Calculated properties

crystal; symmetry; system; theory; remark; result
single W atom on free-standing ML 1T-PtS2 with a top-bottom S vacancy pair at the shortest possible separation; -; at its deepest site; r2SCAN+rVV10; a lower state that displaces an atom of the sheet isn't counted; "distance from the sheet's mid-plane 0.18 Å; Bader charge of W 1.50 e; Hirshfeld moment of W 0.00 μB; net spin moment 0 μB; shortest W-Pt distance 2.31 Å; shortest W-S distance 2.32 Å"
(101)-oriented α-cristobalite SiO2 with 4.9 single surface silanol groups per square nanometer; -; etch step (*O)3Si(OCH3) + H2O(g) → (*O)3Si(OH) + CH3OH(g) (H2O replacing OCH3), 1.63 nm² cell; transition-state theory on HSE06-D3(BJ)//r2SCAN+rVV10; r2SCAN+rVV10 missed its lab check on barriers; "log10 of the rate of crossing the barrier in s⁻¹ (from the gas at 1 Torr, per free site, 25 °C) -14.5; log10 of the rate of crossing the barrier in s⁻¹ (from the gas at 1 Torr, per free site, 250 °C) -7.6; log10 of the rate of crossing the barrier in s⁻¹ (from the gas at 1 Torr, per free site, 600 °C) -3.9; log10 of the rate constant of crossing the barrier in s⁻¹ (from the adsorbed state, 25 °C) -14.1; log10 of the rate constant of crossing the barrier in s⁻¹ (from the adsorbed state, 250 °C) -2.9; log10 of the rate constant of crossing the barrier in s⁻¹ (from the adsorbed state, 600 °C) 3.1"
CoCl2(10-14); -; reaction Co* + 2 Cl* + HI(g) → Co vacancy + CoClI(g) + HCl(g) at a top Co atom (originally bonded to 5 Cl), 1.49 nm² cell; ωB97M-V//r2SCAN+rVV10; r2SCAN+rVV10 missed its lab check on which materials etch; overall reaction energy per atom removed 2.95 eV
Mo; Im-3m; Ga migration by the vacancy mechanism, path: the lowest for long-range travel, on Mo's site, paired with a vacancy of Mo; DFT-r2SCAN; -; migration barrier 1.58 eV